Computed values

r2SCAN+rVV10 predicts that Zn₂PaBr₈ in C2/m has a formation energy per atom of -1.26 eV atom⁻¹.